Calculated properties

Crystal & Symmetry & System & Functional & Result & experimental value \\
\hline
cubic AlP & - & +2% biaxial strain in the (111) plane & HSE06@PBE & computed direct band gap 3.664 eV & unstrained AlP (zincblende, F-43m): smallest direct gap 3.62 eV (298 K) \\
N4PbSi2 & P21/m & - & SCAN & computed direct band gap 1.243 eV & - \\
NiCoAl2 & P4/mmm & on the lattice of RuCoAl2 & vdW-DF-C09 & net magnetic moment μ 0.12 μB per atom & - \\
CuPt-ordered In0.5Al0.5P & - & -3% biaxial strain in the (0001) plane & GGA-PBE & computed band gap Eg 1.04 eV & In0.5Al0.5P (alloy, F-43m): smallest direct gap 2.61 eV (film, 6e+17 carriers per cm³, p-type cladding layer in laser structure, photoreflectance) \\